DFT results

Al2Hf3InNiRh2 (Amm2, no. 38) by r²SCAN -> Hf-5d N(EF) per eV per Hf atom 0.52, Ni-3d N(EF) per eV per Ni atom 0.38, Rh-4d N(EF) per eV per Rh atom 0.42, In-5s N(EF) per eV per In atom 0.018, In-5p N(EF) per eV per In atom 0.37, Al-3p N(EF) per eV per Al atom 0.35
GaScZn2 (Cmcm, no. 63) by r²SCAN -> Sc-3d N(EF) per eV per Sc atom 1.05, Zn-3d N(EF) per eV per Zn atom 0.012, Ga-4s N(EF) per eV per Ga atom 0.014, Ga-4p N(EF) per eV per Ga atom 0.27
ScZr2Ru3 (P-3m1) by r²SCAN -> Sc-3d N(EF) per eV per Sc atom 0.15, Zr-4d N(EF) per eV per Zr atom 0.21, Ru-4d N(EF) per eV per Ru atom 0.19
AlGe5Mn6Y (P-6m2, no. 187) by r²SCAN -> Y-4d N(EF) per eV per Y atom 0.51, Mn-3d N(EF) per eV per Mn atom 0.66, Al-3p N(EF) per eV per Al atom 0.14, Ge-4s N(EF) per eV per Ge atom 0.022, Ge-4p N(EF) per eV per Ge atom 0.21
AlCu3Ge4Y2 (P-4m2, no. 115) by r²SCAN -> Y-4d N(EF) per eV per Y atom 0.19, Cu-3d N(EF) per eV per Cu atom 0.043, Al-3p N(EF) per eV per Al atom 0.034, Ge-4s N(EF) per eV per Ge atom 0.020, Ge-4p N(EF) per eV per Ge atom 0.11
N3Sc2Zr2 (C2/m, no. 12) by r²SCAN -> Sc-3d N(EF) per eV per Sc atom 0.34, Zr-4d N(EF) per eV per Zr atom 0.67, N-2p N(EF) per eV per N atom 0.066
Al2Rh3Sc (P4/mmm, no. 123) by r²SCAN -> Sc-3d N(EF) per eV per Sc atom 0.25, Rh-4d N(EF) per eV per Rh atom 0.29, Al-3p N(EF) per eV per Al atom 0.16
Au5Pd4Y (C2/m, no. 12) by r²SCAN -> Y-4d N(EF) per eV per Y atom 0.36, Pd-4d N(EF) per eV per Pd atom 0.24, Au-5d N(EF) per eV per Au atom 0.081
GaGeRh2Y (I4mm, no. 107) by r²SCAN -> Y-4d N(EF) per eV per Y atom 0.63, Rh-4d N(EF) per eV per Rh atom 0.28, Ga-4s N(EF) per eV per Ga atom 0.033, Ga-4p N(EF) per eV per Ga atom 0.18, Ge-4s N(EF) per eV per Ge atom 0.025, Ge-4p N(EF) per eV per Ge atom 0.20
Al5CoRu4 (P4/mmm, no. 123) by r²SCAN -> Co-3d N(EF) per eV per Co atom 0.66, Ru-4d N(EF) per eV per Ru atom 1.30, Al-3p N(EF) per eV per Al atom 0.15
InPd2Y2 (Cmmm, no. 65) by r²SCAN -> Y-4d N(EF) per eV per Y atom 0.59, Pd-4d N(EF) per eV per Pd atom 0.11, In-5s N(EF) per eV per In atom 0.024, In-5p N(EF) per eV per In atom 0.47
iron germanide (C2/m, no. 12) by r²SCAN -> Fe-3d N(EF) per eV per Fe atom 0.61, Ge-4s N(EF) per eV per Ge atom 0.056, Ge-4p N(EF) per eV per Ge atom 0.19